Calculated properties

1. Hf₂SeS₅ (Pm): r²SCAN+rVV10 shear modulus of elasticity 24 GPa, Young's modulus of elasticity 62 GPa
2. P₂Se₅ (phosphorus pentaselenide) (P2₁/c), (130)-oriented surface: r²SCAN+rVV10 surface energy σ 0.19 J/m^2